compound, symmetry, case, functional, remark, result
SnPb5S3Se3, "Cm, No. 8", -, PET-OMat-S (machine-learned potential), -, volume per atom 28.3 Å^3/atom
Ta4SiSe8, "F-43m, No. 216", "point defect Bi_Si, 1 in 4", HSE06, -, substitutional energy -0.36 eV
ScSbO4, "I4_1md, No. 109", "point defect Vac_Sc⁰, 24-atom cell, from the pure elements", HSE06, doubtful: it includes the strain energy of another functional's geometry, ΔEf 15.91 eV
LaV2Si2C, P4/mmm, -, r2SCAN, -, lattice constant a 4.073 angstrom; length of lattice vector c 5.587 angstrom
TiSiC2, R3m, "(11-20) surface, 6.3 Å film", HSE06, "doubtful: the cells may differ in a second way, such as a distortion that only some of them made, so their differences needn't come from the stated change", computed direct band gap 1.217 eV
Mg2IrInO6, "R3, No. 146", "point defect Fe_Ir, 1 in 4", r2SCAN, not the ground state, substitutional energy -1.45 eV
ScCuAgAl3, P63/mmc, -, PET-OMAD-S (machine-learned potential), -, volume per atom 16.6 Å^3/atom
ScSbSe, "P4/nmm, No. 129", "(110)-oriented surface, 5.4 Å film", SCAN+rVV10, doubtful: it includes the strain energy of another functional's geometry, specific surface energy 0.62 J m-2
Cd4HgZnTe6, R3, "neutral Hg-on-Te antisite (next to 3 Cd and 1 Zn), 24-atom cell, from the pure elements", r2SCAN, -, ΔEf 2.65 eV
La4AsTe3, R-3m, -, r2SCAN, -, density of states N(E) averaged over approximately EF ± 0.4 eV 0.552 states/eV per atom
Ca2PdAu, -, "thin (010)-oriented layer, about 9 Å thick (on the ordered crystal's own axes), with Zn for the outermost Au", HISS+SOC, -, density of states N(E) averaged over approximately EF ± 0.2 eV 0.388 states/eV per atom
HfSnSSe3, "Pm, No. 6", "two-dimensional crystal, 2 layers", HSE06+D3(BJ), -, electron affinity 6.06 eV
RuCo2Ni2Al5, "Amm2, No. 38", -, r2SCAN, -, net magnetization 0.15 μ_B/atom
delafossite CuInO2, R-3m, "S substituting for O, 12.5% S", HSE06, -, computed largest Eg near the Fermi energy 1.718 eV; computed ε(lowest unoccupied) − ε(highest occupied) 1.718 eV
ZrPtSe2Te2, "P-3m1, No. 164", "point defect Cr_Pt, 1 in 4", r²SCAN+rVV10, -, lattice constant a 3.846 angstrom; length of lattice vector c 12.34 angstrom; avg. dopant–NN distance (6 neighbors) 2.700 angstrom; ΔV_atom/V_atom -0.005 %
Pt2Pd7, "P-62m, No. 189", "point defect Pd_Pt⁰, 27-atom cell", HSE06, -, density of states N(E) averaged over approximately EF ± 0.4 eV 1.252 states/eV per atom
MnWB4, "P2_1/m, No. 11", -, LDA, -, density of states N(E) averaged over approximately EF ± 0.4 eV 0.480 states/eV per atom; max. atomic spin moment ms 0.001 Bohr magnetons
ordered Pb3SnSe3.5Te0.5, "Pm, No. 6", -, HSE06, -, computed largest Eg near the Fermi energy 0.694 eV; computed ε(lowest unoccupied) − ε(highest occupied) 0.694 eV
K2Sn3Te5, "C2/m, No. 12", "(100)-oriented surface, 13.6 Å film", PBEsol+D3(BJ), -, electron affinity 3.35 eV
rhombohedral perovskite KNbO3, -, "point defect Se_Nb, 1 in 9", N12, doubtful: it includes the strain energy of another functional's geometry, substitutional energy 8.57 eV
Mg2PdSn2, "I4_1/amd, No. 141", "(001)-oriented surface, 14.7 Å film", r2SCAN, -, specific surface energy 0.76 J m-2
ScRuGa, "P-62m, No. 189", "point defect Sc_Ru⁰, 27-atom cell", PBEsol, -, density of states N(E) averaged over approximately EF ± 0.4 eV 0.595 states/eV per atom
Ba2Mg3Pt2, "C2/m, No. 12", "(110)-oriented surface, 12.0 Å film", BEEF-vdW, -, density of states N(E) averaged over approximately EF ± 0.2 eV 0.501 states/eV per atom
ZnTe, "P6_422, No. 181", "point defect Ta_Zn, 1 in 12", PBEsol, doubtful: the cell isn't fully relaxed, computed ε(lowest unoccupied) − ε(highest occupied) 0.000 eV